{"formula": "tetragonal Cr-Ga compound Cr₂Ga", "sg": "I4/mmm, No. 139", "xc": "PET-OMat-S (machine-learned potential)", "elastic constant C44 [GPa]": 93.97, "Poisson's ratio (Hill average)": 0.230, "longitudinal speed of sound in a polycrystal [km/s]": 5.685, "transverse speed of sound in a polycrystal [km/s]": 3.365, "elastic Debye temperature [K]": 476.9}
{"formula": "tetragonal Ti-Ag-Au compound TiAg₂Au", "sg": "I4/mmm, No. 139", "xc": "optB88-vdW", "net magnetic moment [μB/atom]": 0.12}
{"formula": "monoclinic Ti-Cu-Al compound Ti₂CuAl₃", "sg": "Pm, No. 6", "xc": "BLYP", "density of states within about 0.2 eV of the Fermi level [states/eV per atom]": 0.548}
{"formula": "Cu3Ge", "sg": "Pm-3m", "xc": "optB88-vdW", "remark": "without LO-TO splitting", "highest zone-center phonon frequency [cm-1]": 201}
{"formula": "cubic lithium silver sulfide LiAgS", "sg": "F4̄3m, No. 216", "xc": "PBEsol", "hole mass (harmonic mean over directions) [m_e]": 0.252, "shear modulus (Hill average) [GPa]": 22.66, "Young's modulus (Hill average) [GPa]": 60.59, "elastic constant C11 [GPa]": 89.77, "elastic constant C12 [GPa]": 47.87}
{"formula": "La2InGa3Al4", "sg": "Amm2", "case": "+1.6% uniaxial strain along [001], other dimensions held", "xc": "HSE12s", "calculated band gap [eV]": 0.00}
{"formula": "tetragonal ruthenium nickel germanide RuNiGe₂", "sg": "P4/mmm, No. 123", "xc": "r2SCAN-L", "volume [Å³/atom]": 13.4}
{"formula": "monoclinic Au1 Cl1 F2 Rb1", "sg": "C2/m, No. 12", "xc": "r2SCAN", "calculated band gap [eV]": 1.44}
{"formula": "Y2ZnIn", "sg": "Fm-3m", "xc": "vdW-DF-cx", "density of states within about 0.2 eV of the Fermi level [states/eV per atom]": 0.745, "mean Fermi velocity [10⁵ m/s]": 3.159}
{"formula": "rhombohedral lanthanum aluminum fluoride LaAlF₆", "sg": "R3̄, No. 148", "xc": "SevenNet-l3i5 (machine-learned potential)", "elastic constant C44 [GPa]": 15.46, "Poisson's ratio (Hill average)": 0.068, "longitudinal speed of sound in a polycrystal [km/s]": 2.885, "transverse speed of sound in a polycrystal [km/s]": 1.964, "elastic Debye temperature [K]": 248.1}
{"formula": "rhombohedral Al7 As5 In1 P3", "sg": "R3m, No. 160", "xc": "PET-OMat-S+D3(BJ) (machine-learned potential)", "volume [Å³/atom]": 22.4}
{"formula": "Y3LiCu2", "sg": "P4/mmm", "xc": "HSE06", "volume [Å³/atom]": 22.7}
{"formula": "La6MnZnN2", "sg": "I4/mmm", "xc": "r2SCAN", "remark": "doubtful", "volume [Å³/atom]": 25.1}
{"formula": "cubic B1 C4 Cu1 N4", "sg": "P4̄3m, No. 215", "xc": "r2SCAN", "lowest optical phonon at the zone centre (negative if imaginary) [cm⁻¹]": 82.64, "mean electronic relative permittivity": 3.121, "long-wavelength refractive index (mean over directions)": 1.767, "birefringence (extraordinary less ordinary index)": 0.000}
{"formula": "tetragonal Al1 As1 P1 Sc1", "sg": "P4̄m2, No. 115", "xc": "PET-OMAD-S (machine-learned potential)", "lowest optical phonon at the zone centre (negative if imaginary) [cm⁻¹]": 21.31}
{"formula": "cubic Ag-Sc-Au compound AgSc₂Au", "sg": "Fm3̄m, No. 225", "xc": "r2SCAN+SOC", "formation energy [eV/atom]": -0.62}